Calculated properties

Crystal	Space group	System	Functional	Remark	Isotropic hyperfine parameter a for ¹¹B [MHz]	Axial part b of the boron-11 hyperfine tensor (where A∥ = a + 2b) [MHz]
B1 N1	F-43m	vacancy–Mg defect pair (V(B)–Mg(B)), charge -1, spin 1/2, about C1 symmetry, nucleus: B with 4 N at 1.51 to 1.58 Å, 1.51 Å from the atom with the most spin	r2SCAN on HSE06 geometries	the ground state is unsure; in a test radical the isotropic part was over 25% off the all-electron value	-19.5	2.29